Computed values

We ran r²SCAN on BaCuIn in Pnma, orthorhombic and found that its L* is 78, its redness (a*) is 2, its CIELAB b* (+ yellow, − blue) is -2 and its CIE 1976 a,b chroma is 3.
We ran r²SCAN on In6Ga8Sn in R-3 and found that its L* is 92, its redness (a*) is -1, its CIELAB b* (+ yellow, − blue) is 4 and its CIE 1976 a,b chroma is 4.
When Sc<sub>6</sub>SiSe<sub>2</sub>S<sub>3</sub> in C2/m, monoclinic is calculated with r²SCAN, the L* is 61, the redness (a*) is -4, the CIELAB b* (+ yellow, − blue) is -3 and the CIE 1976 a,b chroma is 5.
We ran r²SCAN on Ni<sub>4</sub>CuAl<sub>2</sub> in P2<sub>1</sub>/m, monoclinic and found that its L* is 81, its redness (a*) is -1, its CIELAB b* (+ yellow, − blue) is 6 and its CIE 1976 a,b chroma is 6.
When ScRh<sub>3</sub>B<sub>4</sub> in P6<sub>3</sub>/m, hexagonal is calculated with r²SCAN, the L* is 78, the redness (a*) is 3, the CIELAB b* (+ yellow, − blue) is 2 and the CIE 1976 a,b chroma is 4.
We ran r²SCAN on Ba<sub>2</sub>PdPt<sub>4</sub>Ge<sub>3</sub> in P-4m2, tetragonal and found that its L* is 75, its redness (a*) is -3, its CIELAB b* (+ yellow, − blue) is 4 and its CIE 1976 a,b chroma is 5.
We ran r²SCAN on HfNbMoAl in F-43m, cubic and found that its L* is 75, its redness (a*) is 6, its CIELAB b* (+ yellow, − blue) is -6 and its CIE 1976 a,b chroma is 8.
When La<sub>3</sub>Ni<sub>2</sub>Ge<sub>7</sub> in Cmmm, orthorhombic is calculated with r²SCAN, the L* is 79, the redness (a*) is 3, the CIELAB b* (+ yellow, − blue) is 3 and the CIE 1976 a,b chroma is 4.
When AgSb5 in Cmmm is calculated with r²SCAN+rVV10, the L* is 93, the redness (a*) is 0.00, the CIELAB b* (+ yellow, − blue) is -1 and the CIE 1976 a,b chroma is 1.
We ran r²SCAN on MnPd<sub>5</sub>P in P4/mmm, tetragonal and found that its L* is 81, its redness (a*) is -2, its CIELAB b* (+ yellow, − blue) is 4 and its CIE 1976 a,b chroma is 4.
When NbPd<sub>14</sub>Au in P4/mmm, tetragonal is calculated with r²SCAN, the L* is 86, the redness (a*) is -1, the CIELAB b* (+ yellow, − blue) is 4 and the CIE 1976 a,b chroma is 4.
We ran r²SCAN on YAl in Cmcm and found that its L* is 79, its redness (a*) is 1, its CIELAB b* (+ yellow, − blue) is 5 and its CIE 1976 a,b chroma is 5.